## amorphous InGaZnO4 of low density (4.75 g/cm³), O atom (bonded to 1 In, 1 Ga and 1 Zn; 2.16 Å from the defect) at an O vacancy holding one H (charge +1; as H on metal; the missing O was bonded to 2 In and 1 Ga; nearest metals Ga at 1.7 Å, In at 2.1 Å, Zn at 3.3 Å, In at 3.4 Å and In at 3.6 Å)
r2SCAN results
remark: such values missed their lab check; a learned potential made the glass; includes a lasting rearrangement of the glass
quadrupole coupling C_Q of ¹⁷O: 4.02 MHz
field-gradient asymmetry η: 0.63